Computed values

C12H12Br2Cl2CuN2 (P-1), -1.5% biaxial strain in the (001) plane / HSE06+D3 / longest H–neighbour distance in the first coordination sphere 1.093 angstrom
C4H3N3 (Pc, No. 7), +3% uniaxial strain parallel to [001] / HSE06+D3 / longest H–neighbour distance in the first coordination sphere 1.078 angstrom / average strain perpendicular to the loading direction -0.987 %
C10H7N3 (P-1, No. 2), +1.2% (010) biaxial strain / r²SCAN+D3(BJ) / longest H–neighbour distance in the first coordination sphere 1.084 angstrom / lattice strain perpendicular to the (010) planes -1.201 %
C3H3N3S3 (P-1, No. 2), external pressure of 2 GPa / r²SCAN+D3(BJ) / longest H–neighbour distance in the first coordination sphere 1.034 angstrom / relative volume change -10.11 %